Simulation summary

Within DFT (PBEsol), Be2SnSiP4 in I-4 is found to have a bulk modulus B of 87 GPa.

PtRh in Pmmn was studied in r2SCAN meta-GGA, where its bulk modulus B equals 277 GPa.

Within DFT (PBEsol), HfSnGe2O8 in P2/m is found to have a bulk modulus B of 217 GPa.

Within PET-OMAD-S (machine-learned potential), K2PdH6 in Fm-3m is found to have a bulk modulus B of 16 GPa.

CuAuIn in Imma was studied in DFT (PBEsol), where its bulk modulus B equals 99 GPa.

LaAg4In in F-43m was studied in MACE-MPA-0 (machine-learned potential), where its bulk modulus B equals 70 GPa.

Within DFT (PBEsol), Cs2K2Mg4Sb3As in I4mm is found to have a bulk modulus B of 20 GPa.

NaGaGeBrCl5 in P1 was studied in DFT (PBEsol), where its bulk modulus B equals 19 GPa.

CuIn3P2Se2 in P-4m2 was studied in MACE-MPA-0 (machine-learned potential), where its bulk modulus B equals 56 GPa.

Within DFT (PBEsol), MgCd4Se3Te2 in R3m is found to have a bulk modulus B of 45 GPa.

Nb3Cu2 in I4/mmm was studied in SevenNet-l3i5 (machine-learned potential), where its bulk modulus B equals 173 GPa.

Within DFT (PBEsol), Zn2SiO4 in I-42m is found to have a bulk modulus B of 108 GPa.